Q: What does r2SCAN give for Pd7SnSb2As2 (space group I4/mmm)?
A: The Sb 5s orbital occupancy per atom is 1.8, the barycentre of the filled part of the Sb 5s band referenced to the Fermi energy is -9.21 eV, the Sb 5p orbital occupancy per atom is 3.1, the barycentre of the filled part of the Sb 5p band referenced to the Fermi energy is -3.20 eV, the As 4s orbital occupancy per atom is 1.7 and the barycentre of the filled part of the As 4s band referenced to the Fermi energy is -11.53 eV.

Q: What does r²SCAN+rVV10 give for C16H18N2O3 (space group P21)?
A: The N 2p orbital occupancy per atom is 3.8 and the occupied N 2p band centre relative to the VBM is -5.97 eV.

Q: What does r2SCAN give for CaLaCo4B4 (space group P4/mmm)?
A: The B 2p orbital occupancy per atom is 2.6 and the barycentre of the filled part of the B 2p band referenced to the Fermi energy is -3.39 eV.

Task: estimate the r2SCAN result for Pt3Zn4 (space group R-3m).
Answer: Pt 5d orbital occupancy per atom 9.4, barycentre of the filled part of the Pt 5d band referenced to the Fermi energy -3.34 eV, Zn 3d orbital occupancy per atom 10 and barycentre of the filled part of the Zn 3d band referenced to the Fermi energy -7.23 eV

Task: estimate the r²SCAN+U+rVV10 result for Ag3MnBr8 (space group C2/m).
Answer: Ag 4d orbital occupancy per atom 9.6, barycentre of the filled part of the Ag 4d band referenced to the Fermi energy -3.57 eV, Mn 3d orbital occupancy per atom 5.2, barycentre of the filled part of the Mn 3d band referenced to the Fermi energy -3.56 eV, Br 4p orbital occupancy per atom 5.4 and barycentre of the filled part of the Br 4p band referenced to the Fermi energy -2.49 eV

Q: What does r2SCAN give for Mg2AuSn (space group P4/mmm)?
A: The Au 5d orbital occupancy per atom is 9.8, the barycentre of the filled part of the Au 5d band referenced to the Fermi energy is -5.13 eV, the Sn 5s orbital occupancy per atom is 1.8, the barycentre of the filled part of the Sn 5s band referenced to the Fermi energy is -7.20 eV, the Sn 5p orbital occupancy per atom is 3.3 and the barycentre of the filled part of the Sn 5p band referenced to the Fermi energy is -3.07 eV.

Q: What does r2SCAN give for AgIn2S4 (space group Fd-3m)?
A: The Ag 4d orbital occupancy per atom is 9.7, the barycentre of the filled part of the Ag 4d band referenced to the Fermi energy is -3.26 eV, the In 5s orbital occupancy per atom is 0.9, the barycentre of the filled part of the In 5s band referenced to the Fermi energy is -5.83 eV, the In 5p orbital occupancy per atom is 1.6 and the S 3p orbital occupancy per atom is 4.7.

Q: What does r2SCAN give for Ta4V2Ge3C3 (space group C2/c)?
A: The Ge 4p orbital occupancy per atom is 2.9, the barycentre of the filled part of the Ge 4p band referenced to the Fermi energy is -3.72 eV, the C 2p orbital occupancy per atom is 3.3 and the barycentre of the filled part of the C 2p band referenced to the Fermi energy is -5.03 eV.

Task: estimate the r2SCAN result for La6Pd13Cd4 (space group Im-3m).
Answer: Cd 4d orbital occupancy per atom 9.9 and barycentre of the filled part of the Cd 4d band referenced to the Fermi energy -9.15 eV

Task: estimate the r2SCAN result for BaGa3Ge (space group I4mm).
Answer: Ge 4s orbital occupancy per atom 1.3, barycentre of the filled part of the Ge 4s band referenced to the Fermi energy -8.89 eV, Ge 4p orbital occupancy per atom 3.0 and barycentre of the filled part of the Ge 4p band referenced to the Fermi energy -3.41 eV

Q: What does r2SCAN give for Hf6NbSn2 (space group P-62m)?
A: The Hf 5d orbital occupancy per atom is 3.0, the barycentre of the filled part of the Hf 5d band referenced to the Fermi energy is -1.90 eV, the Nb 4d orbital occupancy per atom is 4.5, the barycentre of the filled part of the Nb 4d band referenced to the Fermi energy is -2.10 eV, the Sn 5s orbital occupancy per atom is 1.3 and the barycentre of the filled part of the Sn 5s band referenced to the Fermi energy is -8.22 eV.

Task: estimate the r²SCAN+rVV10 result for BaBiAlS4 (space group P21/m).
Answer: Ba 5p orbital occupancy per atom 6.0, occupied Ba 5p band centre relative to the VBM -12.14 eV, Bi 6s orbital occupancy per atom 2.0, occupied Bi 6s band centre relative to the VBM -9.68 eV, Bi 6p orbital occupancy per atom 2.1 and Al 3p orbital occupancy per atom 1.7